Computed values

At the r2SCAN level, WCoP [P-62m] shows an unscreened plasma energy of the conduction electrons of 2.35 eV, a lowest bare plasma energy over all polarisations of 2.27 eV, an αs (opaque sample) of 46 %, a fraction of daylight transmitted by a 10-nm-thick film of 21 %, a hyperbolic window width of 0.00 eV and an average imaginary part of the interband relative permittivity (800–2500 nm) of 36. At the r2SCAN level, Pd₂InAl [P2₁] shows an unscreened plasma energy of the conduction electrons of 4.76 eV, a lowest bare plasma energy over all polarisations of 4.65 eV, a lowest plasmon energy ħω_pl of 12.81 eV, a −ε′/ε″ (633 nm) of 0.11, an αs (opaque sample) of 40 % and a fraction of daylight transmitted by a 10-nm-thick film of 25 %. According to r²SCAN+rVV10, PdZr₆Cl₁₅ [Im-3m] has an unscreened plasma energy of the conduction electrons of 1.21 eV, a lowest plasmon energy ħω_pl of 9.19 eV, an αs (opaque sample) of 80 %, a fraction of daylight transmitted by a 10-nm-thick film of 77 % and an average imaginary part of the interband relative permittivity (800–2500 nm) of 2.1. According to r2SCAN, Ru₂AlGe [Pmma] has an unscreened plasma energy of the conduction electrons of 6.21 eV, a lowest bare plasma energy over all polarisations of 5.60 eV, a lowest plasmon energy ħω_pl of 1.69 eV, a transparency window width above the plasmon energy of 0.00 eV, an αs (opaque sample) of 43 % and a fraction of daylight transmitted by a 10-nm-thick film of 40 %. At the r2SCAN level, LaNi₂Al₅ [Immm] shows an unscreened plasma energy of the conduction electrons of 4.88 eV, a lowest bare plasma energy over all polarisations of 4.36 eV, a lowest plasmon energy ħω_pl of 14.64 eV, an αs (opaque sample) of 42 %, a fraction of daylight transmitted by a 10-nm-thick film of 19 % and a hyperbolic window width of 0.00 eV. According to r2SCAN, YCu₅In₇ [Imm2] has an unscreened plasma energy of the conduction electrons of 4.87 eV, a lowest bare plasma energy over all polarisations of 4.62 eV, a lowest plasmon energy ħω_pl of 12.27 eV, a −ε′/ε″ (633 nm) of 0.39, an αs (opaque sample) of 31 % and a fraction of daylight transmitted by a 10-nm-thick film of 12 %. At the r2SCAN level, L21 Rh₂MnSn shows an unscreened plasma energy of the conduction electrons of 4.86 eV, a lowest plasmon energy ħω_pl of 6.14 eV, an αs (opaque sample) of 49 %, a fraction of daylight transmitted by a 10-nm-thick film of 31 % and an average imaginary part of the interband relative permittivity (800–2500 nm) of 19. At the r2SCAN level, Ba₂Pd₃AuSn₄ [P-4m2] shows an unscreened plasma energy of the conduction electrons of 4.30 eV, a lowest bare plasma energy over all polarisations of 2.82 eV, a lowest plasmon energy ħω_pl of 11.24 eV, a −ε′/ε″ (633 nm) of 0.79, an αs (opaque sample) of 37 % and a fraction of daylight transmitted by a 10-nm-thick film of 41 %. According to r2SCAN, Sc₆IrAg₅ [Cmmm] has an unscreened plasma energy of the conduction electrons of 4.24 eV, a lowest bare plasma energy over all polarisations of 3.67 eV, a lowest plasmon energy ħω_pl of 11.40 eV, a −ε′/ε″ (633 nm) of 0.41, an αs (opaque sample) of 42 % and a fraction of daylight transmitted by a 10-nm-thick film of 51 %. At the r2SCAN level, Ca₂Ir₂GaGe₃ [Cm] shows an unscreened plasma energy of the conduction electrons of 4.23 eV, a lowest bare plasma energy over all polarisations of 3.33 eV, a lowest plasmon energy ħω_pl of 16.62 eV, a −ε′/ε″ (633 nm) of 0.03, an αs (opaque sample) of 45 % and a fraction of daylight transmitted by a 10-nm-thick film of 34 %. At the r2SCAN level, YMg₂Pd₃ [P4/mmm] shows an unscreened plasma energy of the conduction electrons of 6.14 eV, a lowest bare plasma energy over all polarisations of 5.92 eV, a lowest plasmon energy ħω_pl of 9.81 eV, a −ε′/ε″ (633 nm) of 0.80, an αs (opaque sample) of 30 % and a fraction of daylight transmitted by a 10-nm-thick film of 41 %. At the r2SCAN level, BaCaGa2Si2 [P63/mmc] shows an unscreened plasma energy of the conduction electrons of 3.56 eV, a lowest bare plasma energy over all polarisations of 2.86 eV, a lowest plasmon energy ħω_pl of 12.20 eV, an αs (opaque sample) of 59 %, a fraction of daylight transmitted by a 10-nm-thick film of 31 % and a hyperbolic window width of 0.00 eV.